| Crystal | Case | Functional | Remark | Quadrupole coupling C_Q of ¹¹⁵In [MHz] |
|---|---|---|---|---|
| low-density amorphous structure of InGaZnO4 at 5.24 grams per cubic centimetre | In atom (bonded to 4 O at 2.02 to 2.09 Å), quenched sample no. 7, free of defects | r2SCAN with semicore states | such values missed their lab check, which had only other elements; a learned potential made the glass | 308 |